First-principles data

Conduction electrons in Li₂PdF₆ (P4₂/mnm) was studied in r2SCAN with spin–orbit coupling, where its maximum PF/τ at 300 K equals 43 ×10¹⁰ W/(m K² s), its maximum PF/τ at 600 K equals 46 ×10¹⁰ W/(m K² s) and its maximum PF/τ at 900 K equals 41 ×10¹⁰ W/(m K² s). SrAuF₄ (I4/mcm) was studied in DFT (r2SCAN), where its frequency of the highest phonon mode equals 480 cm⁻¹, its centroid of the phonon DOS equals 210 cm⁻¹, its Debye temp. (from avg. phonon frequency) equals 403 K, its maximum phonon gap equals 38 cm⁻¹, its energy of zero-point lattice vibrations equals 39.1 meV per atom and its specific heat at constant volume at 298 K equals 0.374 J/g·K. Within HSE06 with spin–orbit coupling, conduction electrons in SrCuScS₃ (Cmcm) is found to have a 900 K Seebeck coefficient when doped to 1e+18 carriers per cubic centimeter of -602 μV/K, a 900 K Seebeck coefficient when doped to 1e+19 carriers per cubic centimeter of -404 μV/K, a 900 K Seebeck coefficient when doped to 1e+20 carriers per cubic centimeter of -216 μV/K and a 900 K Seebeck coefficient when doped to 1e+21 carriers per cubic centimeter of -78 μV/K. Within r2SCAN with spin–orbit coupling, electrons in SrCa3Te4 (Cmmm) is found to have a maximum PF/τ at 300 K of 10 ×10¹⁰ W/(m K² s), a maximum PF/τ at 600 K of 29 ×10¹⁰ W/(m K² s) and a maximum PF/τ at 900 K of 52 ×10¹⁰ W/(m K² s). Sr2NH (R-3m) was studied in DFT (r2SCAN), where its per-axis rms displacement of Sr atoms from equilibrium at 0 K equals 0.042 Å, its per-axis rms displacement of N atoms from equilibrium at 0 K equals 0.064 Å and its per-axis rms displacement of H atoms from equilibrium at 0 K equals 0.168 Å. Within hybrid DFT (HSE06), Ca2MnVO6 (P21/m) is found to have an electronic dielectric constant of 5.93, a refractive index of 2.44, a refractive index anisotropy (Δn) of 0.120, a normal-incidence reflectance below the band gap of 0.175 and an electronic polarizability αe of 16.2 Å³ per formula unit. Within r2SCAN+rVV10, BaAu₂SnS₄ (C222₁) is found to have a formation energy per atom of -0.89 eV per atom. Sb₂SeS₂ (C2/m) was studied in r2SCAN with spin–orbit coupling (remark: The undoped crystal's own electrons and holes change the coefficient by 10 μV/K or more up to 10¹⁸ per cm³ at 900 K, and the second set's often at heavier doping and lower temperature too. Those values hang on the gap, and on giving electrons and holes the same relaxation time. r2SCAN usually makes a gap too narrow. HSE06 gives these bands a gap of 1.36 eV), where its intrinsic Seebeck coefficient at 600 K equals -338 μV/K and its intrinsic Seebeck coefficient at 900 K equals -265 μV/K. ScV(PO₄)₂ (C2/m) was studied in r2SCAN+U, where its average frequency weighted by the Sc partial VDOS equals 260 cm⁻¹, its average frequency weighted by the V partial VDOS equals 292 cm⁻¹, its average frequency weighted by the P partial VDOS equals 641 cm⁻¹ and its average frequency weighted by the O partial VDOS equals 524 cm⁻¹. Cu₃AsS₄ (I4̄2m) (at 300 kelvin) was studied in DFT (r2SCAN), where its size of cubic forces relative to harmonic forces in per cent for classical thermal motion equals 24, its four-phonon share of heat-carrying phonon scattering in per cent equals 13 and its percent of lattice heat conduction due to interband phonon tunneling equals 4. Within DFT (r2SCAN), Y₅ScN₆ (C2/m) is found to have a percent a-axis strain at 1% volumetric strain of 0.33, a per cent change in b-axis length for a unit-cell volume change of 1 per cent of 0.34 and a linear strain along c (%) per 1% increase in volume of 0.33. NiCoFeO4 (Imma) was studied in r2SCAN+U, where its Fe a-axis RMS displacement at 298 K equals 0.061 Å, its rms displacement of Fe along the b axis at 298 K equals 0.062 Å, its 298 K rms displacement ⟨u_c²⟩^(1/2) of iron atoms equals 0.060 Å, its O a-axis RMS displacement at 298 K equals 0.067 Å, its rms displacement of O along the b axis at 298 K equals 0.069 Å and its 298 K rms displacement ⟨u_c²⟩^(1/2) of oxygen atoms equals 0.067 Å. AgInSe₂ (R3̄m) was studied in DFT (r2SCAN), where its vibrational free energy at 50 K equals 17 meV per atom, its vibrational free energy at 100 K equals 10 meV per atom, its vibrational free energy at 200 K equals -20 meV per atom, its vibrational free energy at 298 K equals -62 meV per atom, its vibrational free energy at 600 K equals -235 meV per atom and its vibrational free energy at 1000 K equals -525 meV per atom. Within DFT (r2SCAN), SrGa2As2O7 (R32) is found to have a specific heat at constant volume at 298 K of 0.468 J/g·K. Sr₂MnWO₆ (P2₁/c) was studied in r2SCAN+U and HSE06, where its strongest IR peak position equals 577 cm⁻¹, its integrated intensity of the strongest infrared absorption band equals 1301 km/mol, its total IR intensity equals 10534 km/mol and its ωLO,max equals 741 cm⁻¹. Within DFT (r2SCAN), SrPr₂Sc₂O₇ (I4/mmm) is found to have a minimum Sc–O interatomic distance of 2.03 Å, a minimum Pr–O interatomic distance of 2.29 Å and a minimum Sr–O interatomic distance of 2.85 Å. Within DFT (r2SCAN), Sm3GaO6 (Cmc21) is found to have a per-axis rms displacement of Sm atoms from equilibrium at 0 K of 0.031 Å, a per-axis rms displacement of Ga atoms from equilibrium at 0 K of 0.037 Å and a per-axis rms displacement of O atoms from equilibrium at 0 K of 0.055 Å. BaMg₂Bi₂ (P3̄m1) was studied in r2SCAN with spin–orbit coupling (remark: The undoped crystal's own electrons and holes change the coefficient by 10 μV/K or more up to 10¹⁸ per cm³ at 600 K and up to 10¹⁹ at 900 K, and the second set's often at heavier doping and lower temperature too. Those values hang on the gap, and on giving electrons and holes the same relaxation time. r2SCAN usually makes a gap too narrow. HSE06 gives these bands a gap of 0.50 eV), where its carrier concentration n = p in the undoped material at 300 K equals 6.8e+14 per cm³, its carrier concentration n = p in the undoped material at 600 K equals 3.1e+17 per cm³ and its carrier concentration n = p in the undoped material at 900 K equals 3.3e+18 per cm³. MgGaAlO₄ (P4₁22) was studied in DFT (r2SCAN) (remark: signs depend on the cell's orientation), where its ionic contribution to the Pockels coefficient r41 equals 0.03 pm/V. Conduction electrons in KAuF₄ (I4/mcm) was studied in HSE06 with spin–orbit coupling, where its 600 K Seebeck coefficient when doped to 1e+18 carriers per cubic centimeter equals -797 μV/K, its 600 K Seebeck coefficient when doped to 1e+19 carriers per cubic centimeter equals -598 μV/K, its 600 K Seebeck coefficient when doped to 1e+20 carriers per cubic centimeter equals -400 μV/K and its 600 K Seebeck coefficient when doped to 1e+21 carriers per cubic centimeter equals -203 μV/K. TbRu₂Si₂ (I4/mmm) was studied in DFT (r2SCAN), where its energy below which phonons contribute half of the electrical resistivity at 77 K equals 14 meV. Within DFT (r2SCAN), MgBeO₂ (Pna2₁) is found to have an E_hull of 103 meV per atom, a cohesive energy (E_coh) of 5.67 eV per atom and a density ρ of 3.00 g/cm^3. Within HSE06 with spin–orbit coupling, RhSnS (P2₁/c) is found to have a σ/τ (undoped, best-conducting axis, 300 K) of 0.00019 ×10¹⁸ per Ω m s, a σ/τ (undoped, best-conducting axis, 600 K) of 0.090 ×10¹⁸ per Ω m s, a σ/τ (undoped, best-conducting axis, 900 K) of 0.88 ×10¹⁸ per Ω m s, a second-largest eigenvalue of the σ/τ tensor at zero doping and 300 K of 0.00017 ×10¹⁸ per Ω m s, a second-largest eigenvalue of the σ/τ tensor at zero doping and 600 K of 0.076 ×10¹⁸ per Ω m s and a second-largest eigenvalue of the σ/τ tensor at zero doping and 900 K of 0.76 ×10¹⁸ per Ω m s. Electrons in ZnSe (R3m) was studied in HSE06 with spin–orbit coupling, where its maximum PF/τ at 300 K equals 1.5 ×10¹⁰ W/(m K² s), its maximum PF/τ at 600 K equals 4.1 ×10¹⁰ W/(m K² s) and its maximum PF/τ at 900 K equals 7.3 ×10¹⁰ W/(m K² s). Free holes in TlTbTe₂ (R3̄m) was studied in r2SCAN with spin–orbit coupling (remark: The undoped crystal's own electrons and holes change the coefficient by 10 μV/K or more up to 10¹⁸ per cm³ at 900 K, and the second set's often at heavier doping and lower temperature too. Those values hang on the gap, and on giving electrons and holes the same relaxation time. r2SCAN usually makes a gap too narrow. In the DFT code and without spin-orbit coupling, HSE06 gives these bands a gap of 0.94 eV), where its 900 K Seebeck coefficient when doped to 1e+18 carriers per cubic centimeter equals 215 μV/K, its 900 K Seebeck coefficient when doped to 1e+19 carriers per cubic centimeter equals 240 μV/K and its 900 K Seebeck coefficient when doped to 1e+20 carriers per cubic centimeter equals 100 μV/K. Holes in CuC3N3H4Br (P-1) was studied in r2SCAN with spin–orbit coupling (remark: The holes are so heavy that they may hop rather than move in bands, which the calculation assumes), where its 300 K Seebeck coefficient when doped to 1e+18 carriers per cubic centimeter equals 768 μV/K, its 300 K Seebeck coefficient when doped to 1e+19 carriers per cubic centimeter equals 570 μV/K, its 300 K Seebeck coefficient when doped to 1e+20 carriers per cubic centimeter equals 372 μV/K and its 300 K Seebeck coefficient when doped to 1e+21 carriers per cubic centimeter equals 170 μV/K. Within DFT (r2SCAN), Ba2MgIrO6 (Fm-3m) is found to have an atomic volume of 13.2 Å³ per atom. Ag₄Hg₃Sn₂Se₉ (P1) was studied in r2SCAN and r2SCAN+rVV10, where its electronic dielectric constant equals 9.30, its ε_ion equals 6.41, its refractive index equals 3.05, its refractive index anisotropy (Δn) equals 0.235, its normal-incidence reflectance below the band gap equals 0.256 and its electronic polarizability αe equals 85.0 Å³ per formula unit. Within DFT (r2SCAN), AgAlGeO4 (I-4) (at 300 K) is found to have a frequency at 50% cumulative lattice thermal conductivity for 100 nm grains of 76 cm⁻¹ and a frequency at 90% cumulative lattice thermal conductivity for 100 nm grains of 291 cm⁻¹. Within HSE06 with spin–orbit coupling, electrons in Sr2CaSe3 (P-3m1) is found to have a 600 K Seebeck coefficient when doped to 1e+18 carriers per cubic centimeter of -577 μV/K, a 600 K Seebeck coefficient when doped to 1e+19 carriers per cubic centimeter of -379 μV/K, a 600 K Seebeck coefficient when doped to 1e+20 carriers per cubic centimeter of -191 μV/K and a 600 K Seebeck coefficient when doped to 1e+21 carriers per cubic centimeter of -58 μV/K. Cu₂InBS₄ (I4̄) was studied in r2SCAN with spin–orbit coupling, where its carrier concentration n = p in the undoped material at 900 K equals 1e+16 per cm³. Sb3AsTe6 (P21/m) was studied in HSE06 with spin–orbit coupling, where its Seebeck coefficient along the most conductive principal axis at 300 K without doping equals -388 μV/K, its Seebeck coefficient along the most conductive principal axis at 600 K without doping equals -214 μV/K, its Seebeck coefficient along the most conductive principal axis at 900 K without doping equals -146 μV/K, its undoped Seebeck coefficient along the second-best conducting direction at 300 K equals -298 μV/K, its undoped Seebeck coefficient along the second-best conducting direction at 600 K equals -191 μV/K and its undoped Seebeck coefficient along the second-best conducting direction at 900 K equals -146 μV/K.